HfWC (P3m1) by r²SCAN (remark: doubtful) → phonon contribution to the basal-plane electrical resistivity at 300 K 90.30 μΩ·cm, 300 K lattice-scattering resistivity along c 89.31 μΩ·cm, e-ph coupling constant 0.203, 300 K electron mean free path 6.816 nm